monoclinic Ag2CO3 was studied in DFT-r2SCAN, where its Pugh ratio (K/G) equals 3.87, its speed of sound (longitudinal) equals 3.78 km s⁻¹, its transverse wave speed cT equals 1.66 km s⁻¹, its vm equals 1.87 km s⁻¹, its θD equals 240 K and its minimum lattice thermal conductivity equals 0.73 W/m·K.
Within DFT-r2SCAN, BiCuF2S (space group Cmcm) is found to have a formation energy of -1.46 eV atom⁻¹.
Within r²SCAN+rVV10, AgSe4Sn3 (space group I4/mmm) is found to have a perceptual lightness L* of 78, a CIELAB a* of 3, a CIE b* of -6 and a CIELAB chroma of 7.
Within DFT-r2SCAN, Al2Au4Mg (space group P6_3/mmc) is found to have a distance between the nearest gold and aluminum atoms of 2.56 Å and a distance between the nearest magnesium and gold atoms of 2.61 Å.